Calculated properties

Formula  Space group  Theory  Remark  Formation enthalpy [eV per atom]
Ni2Co3IrRu2  Pmmm  PET-OMat-S (machine-learned potential)  -  0.12
Sn4Pt3Ni5Zr4  P-43m  DFT (LDA)  doubtful: it includes the strain energy of another functional's geometry  -0.58
Na2H4InO4Br  P4/nmm  SevenNet-l3i5+D3(BJ) (machine-learned potential)  -  -1.38
Pt2LaSbAs  P4/nmm  AM05  doubtful: it includes the strain energy of another functional's geometry  -0.95
Al4Ni2CoTa  P4/mmm  LAK  doubtful: it includes the strain energy of another functional's geometry  -0.38
Mo2SbTe3  P-3m1  SevenNet-0 (machine-learned potential)  doubtful: it includes the strain energy of another functional's geometry  -0.06
AlTiLa2Se6  Fm-3m  DFT-PBEsol  -  -1.21
Zr2CoNiSb2  P-4m2  r2SCAN+rVV10  -  -0.74